* Hf2OsAl3 (space group P63/mmc): rSCAN density of states within about 0.4 eV of the Fermi level 0.573 states/eV per atom